r2SCAN meta-GGA gives CoPd7 (space group Fm-3m) a shear modulus of 65.1 GPa, a Young's modulus of 175 GPa, a Poisson ratio of 0.34, a density of 11.4 g/cm³, a hydrostatic bulk modulus of 182 GPa and a universal anisotropy index of 0.75.
r2SCAN meta-GGA predicts that Y2Pd3PtAl4 (space group P-4m2) has a bulk modulus of 118 GPa.
r2SCAN meta-GGA predicts that CrZnAl2 (space group I-4m2) has an elastic constant (C11) of 148 GPa, an elastic constant (C12) of 64.1 GPa, an elastic constant (C13) of 57.7 GPa, an elastic constant (C33) of 209 GPa, an elastic constant (C44) of 82.8 GPa and an elastic constant (C66) of 101 GPa.
r2SCAN meta-GGA predicts that In2Ga9Al (space group P4/mmm) has an interband ε2 (3 eV) of 6.8 and an interband ε2 (5 eV) of 1.5.